{"formula": "α-Al2O3", "sg": "R-3c", "case": "C on Al's site next to Mg on Al's site, charge +3, C1 symmetry, local vibrational mode: the 2nd highest of 3", "xc": "HSE06 at r2SCAN's lattice", "remark": "its lab check passed, but had no case like this; the ground state's spin is unsure", "ω_harm [1/cm]": 1412}
{"formula": "amorphous InGaZnO4 surface carrying 6.9 × 10¹⁴ OH/cm²", "case": "band of the O-H stretch of hydrogen-bonded OH bonded to Ga and In (one mode per cell) at the reacting site after the step O-H* + HfCl4 → O-HfCl3* + HCl, lateral cell size 1.2 nm²", "xc": "rev-vdW-DF2", "remark": "such values missed their lab check in r2SCAN+rVV10; one small patch, and a learned potential made the glass; the product may have lower forms", "harmonic vibrational wavenumber ν̃ [1/cm]": 3084}
{"formula": "clean (0001) surface of ruthenium", "case": "band of the antisymmetric Ru-N stretch of NH2 bonded to two Ru (one mode per cell) at the reacting site before the step NH2* → NH* + H* (earlier: NH2 is adsorbed alone), lateral cell size 1.0 nm²", "xc": "r2SCAN+rVV10", "remark": "such values missed their lab check in r2SCAN+rVV10", "harmonic vibrational wavenumber ν̃ [1/cm]": 338, "harmonic wavenumber after deuteration (H → D) [1/cm]": 315}
{"formula": "cubic In2O3", "case": "Mo-Si pair (Mo_In–Si_In), charge +2, C1 symmetry, local vibrational mode: the highest of 4 found about its light atoms, mainly a stretch of O-Si", "xc": "HSE06 at r2SCAN's lattice", "remark": "its lab check passed, but had no case like this", "ω_harm [1/cm]": 792}